DFT-r2SCAN gives CsBi3Ge2As6O24 [P-3] a D_calc of 6.28 g/cm3, a ΔE vs. competing phases of 6 meV per atom and an E_coh of 4.29 eV per atom. DFT-HSE06 gives K2NaAgAl4S8 [P-1] a calculated min. direct gap of 3.66 eV. DFT-HSE06 predicts that K2I4O11 [P1] has a mean atomic volume of 19.4 Å³ per atom. DFT-r2SCAN gives CsK3O [P-3m1] a net spin moment of 0.00 Bohr magnetons per atom. DFT-r2SCAN predicts that a (100) slab of TaNbFeOsSb2 [Pmm2] (non-spin-polarized) (remark: may be polar) has an E_surf of 2.12 J m⁻². r²SCAN+rVV10 gives CsRb4SnP3 [P21/c] a phonon thermal conductivity κph in the direction where it is highest, from the Boltzmann equation with r2SCAN at room temperature of 0.52 W/(m·K). DFT-r2SCAN gives Lu3Sc2Ge3 [P63/mcm] a mean atomic volume of 21.6 Å³ per atom. strained cells' levels (r²SCAN, without spin-orbit coupling) predicts that AgMg2InSe4 [Cm] has a deformation potential Ξ of the conduction band of 2.8 eV.